Task: estimate the vdW-DF2 result for MgCdZn2O4 (Cmmm) (+1.5% shear strain between [010] and [001]).
Answer: total energy per atom referenced to zero strain -0.217 meV/atom and shear stress component -0.060 GPa

Q: What does rMS-RPBEl give for ordered CsLaS₀.₅Se₁.₅ (P3m1, trigonal) (+0.75% biaxial strain in the (0001) plane)?
A: The total energy per atom referenced to zero strain is 0.745 meV/atom and the mean in-plane stress (negative in compression) is 0.489 GPa.

Task: estimate the PET-OMAD-S (machine-learned potential) result for 3C-aluminium nitride (+1.2% shear strain between [001] and [110]).
Answer: total energy per atom referenced to zero strain 0.755 meV/atom and shear stress component 1.952 GPa

Q: What does vdW-DF2 give for In₄N₂PAs (I-4, tetragonal) (+3% biaxial strain in the (001) plane)?
A: The total energy per atom referenced to zero strain is 9.777 meV/atom and the mean in-plane stress (negative in compression) is 2.257 GPa.

Task: estimate the PET-OMat-S+D3(BJ) (machine-learned potential) result for PdRb₂H₆ (Fm-3m, cubic) (+1.6% uniaxial strain along [110]).
Answer: total energy per atom referenced to zero strain 0.251 meV/atom and uniaxial normal stress (compression negative) 0.303 GPa

Q: What does r²SCAN give for InCd₂CuSe₄ (Cm, monoclinic) (-1% biaxial strain in the (010) plane)?
A: The total energy per atom referenced to zero strain is 1.317 meV/atom and the mean in-plane stress (negative in compression) is -0.791 GPa.

Q: What does HSE06 give for Ti3Pd5 (P4/mmm) (+1.6% biaxial strain in the (110) plane)?
A: The total energy per atom referenced to zero strain is 7.402 meV/atom and the mean in-plane stress (negative in compression) is 4.635 GPa.

Task: estimate the r²SCAN result for PtS (P42/m) (-4.5% uniaxial strain along [110], other dimensions held).
Answer: total energy per atom referenced to zero strain 28.27 meV/atom and uniaxial normal stress (compression negative) -12.12 GPa

Task: estimate the r²SCAN result for ordered AlP₀.₄As₀.₆ (I-4m2, tetragonal) (-2% biaxial strain in the (110) plane).
Answer: total energy per atom referenced to zero strain 7.246 meV/atom and mean in-plane stress (negative in compression) -2.708 GPa

Task: estimate the PBEsol result for InAl3Sb2P2 (P3m1) (+1.5% uniaxial strain along [1-100], other dimensions held).
Answer: total energy per atom referenced to zero strain 1.918 meV/atom and uniaxial normal stress (compression negative) 1.561 GPa

Task: estimate the EAM (force field) result for bcc elemental sodium (-1.5% biaxial strain in the (111) plane).
Answer: total energy per atom referenced to zero strain 0.916 meV/atom and mean in-plane stress (negative in compression) -0.251 GPa

Q: What does r²SCAN give for ordered Sn₀.₂Si₀.₃Ge₀.₅ (R3m, rhombohedral) (+2.25% shear strain between [0001] and [1-100])?
A: The total energy per atom referenced to zero strain is 1.624 meV/atom and the shear stress component is 0.957 GPa.

Task: estimate the optPBE-vdW result for LiNbO3-type magnesium titanium trioxide (R3c, rhombohedral) (+2% biaxial strain in the (10-10) plane).
Answer: total energy per atom referenced to zero strain 6.749 meV/atom and mean in-plane stress (negative in compression) 5.256 GPa

Q: What does HSE06 give for Si6GeCSn4 (C2) (+1.2% biaxial strain in the (001) plane)?
A: The total energy per atom referenced to zero strain is 2.697 meV/atom and the mean in-plane stress (negative in compression) is 1.604 GPa.

Task: estimate the Tersoff (force field) result for wurtzite zinc monoxide (+1.6% biaxial strain in the (10-10) plane, other dimensions held).
Answer: total energy per atom referenced to zero strain 5.987 meV/atom and mean in-plane stress (negative in compression) 4.886 GPa

Q: What does GFN1-xTB (tight binding) give for SnSi3 (P3m1) (-0.75% biaxial strain in the (0001) plane)?
A: The total energy per atom referenced to zero strain is 1.203 meV/atom and the mean in-plane stress (negative in compression) is -1.107 GPa.

Q: What does r²SCAN give for ordered Cd₀.₈Zn₀.₂S₀.₂Te₀.₈ (R3m, rhombohedral) (-1.5% biaxial strain in the (11-20) plane)?
A: The total energy per atom referenced to zero strain is 3.344 meV/atom and the mean in-plane stress (negative in compression) is -1.122 GPa.

Task: estimate the PET-MAD-S 1.6+D3(BJ) (machine-learned potential) result for Mg2CdZn2S5 (I-4m2) (+1.5% biaxial strain in the (001) plane).
Answer: total energy per atom referenced to zero strain 1.917 meV/atom and mean in-plane stress (negative in compression) 0.943 GPa

Task: estimate the PET-OMat-S (machine-learned potential) result for Li3UO4 (I4/mmm) (+3% uniaxial strain along [100], other dimensions held).
Answer: total energy per atom referenced to zero strain 5.815 meV/atom and uniaxial normal stress (compression negative) 5.501 GPa

Task: estimate the PBEsol result for magnesium selenate (MgSeO₄) (I-4, tetragonal) (+1.5% biaxial strain in the (001) plane, other dimensions held).
Answer: total energy per atom referenced to zero strain 0.714 meV/atom and mean in-plane stress (negative in compression) 0.401 GPa

Task: estimate the LDA result for hexagonal dilithium peroxide (+1.6% biaxial strain in the (0001) plane, other dimensions held).
Answer: total energy per atom referenced to zero strain 2.853 meV/atom and mean in-plane stress (negative in compression) 3.615 GPa

Task: estimate the r²SCAN result for GaAlNP (R3m) (+1% biaxial strain in the (0001) plane).
Answer: total energy per atom referenced to zero strain 2.183 meV/atom and mean in-plane stress (negative in compression) 2.278 GPa

Task: estimate the PET-OMAD-S (machine-learned potential) result for ZnMg₆O₇ (I4/mmm, tetragonal) (+2.4% biaxial strain in the (110) plane).
Answer: total energy per atom referenced to zero strain 9.607 meV/atom and mean in-plane stress (negative in compression) 6.347 GPa

Task: estimate the LDA result for cadmium silicon diphosphide (CdSiP₂) (I-42d, tetragonal) (-1% biaxial strain in the (100) plane).
Answer: total energy per atom referenced to zero strain 1.685 meV/atom and mean in-plane stress (negative in compression) -1.248 GPa

Q: What does rev-vdW-DF2 give for Pb4SnS3Se2 (Imm2) (-2% biaxial strain in the (100) plane)?
A: The total energy per atom referenced to zero strain is 7.030 meV/atom and the mean in-plane stress (negative in compression) is -2.052 GPa.

Task: estimate the r²SCAN result for HfFe₄Si₃ (P4/mmm, tetragonal) (-2% biaxial strain in the (001) plane).
Answer: total energy per atom referenced to zero strain 14.22 meV/atom and mean in-plane stress (negative in compression) -10.16 GPa

Q: What does optB88-vdW give for germanium disulphide (GeS₂) (P3₁21, trigonal) (+0.75% biaxial strain in the (0001) plane)?
A: The total energy per atom referenced to zero strain is 0.536 meV/atom and the mean in-plane stress (negative in compression) is 0.484 GPa.

Task: estimate the MACE-MPA-0 (machine-learned potential) result for B11 AgTi (P4/nmm, tetragonal) (+2.4% shear strain between [100] and [001]).
Answer: total energy per atom referenced to zero strain 1.715 meV/atom and shear stress component 1.300 GPa

Task: estimate the PBEsol result for InTlThF₆ (P-6, hexagonal) (+1.5% biaxial strain in the (0001) plane).
Answer: total energy per atom referenced to zero strain 2.208 meV/atom and mean in-plane stress (negative in compression) 1.352 GPa

Q: What does r²SCAN+rVV10 give for ScZrTaO6 (P42nm) (-2.4% biaxial strain in the (001) plane)?
A: The total energy per atom referenced to zero strain is 16.66 meV/atom and the mean in-plane stress (negative in compression) is -9.407 GPa.

Task: estimate the SevenNet-l3i5+D3(BJ) (machine-learned potential) result for Zr₂HfSiC₄ (P3m1, trigonal) (-1.5% biaxial strain in the (11-20) plane).
Answer: total energy per atom referenced to zero strain 3.969 meV/atom and mean in-plane stress (negative in compression) -2.692 GPa

Task: estimate the PBEsol result for ordered Mg₀.₂Zn₀.₈S₀.₂Se₀.₈ (I-4m2, tetragonal) (-2% uniaxial strain along [001]).
Answer: total energy per atom referenced to zero strain 1.269 meV/atom and uniaxial normal stress (compression negative) -0.884 GPa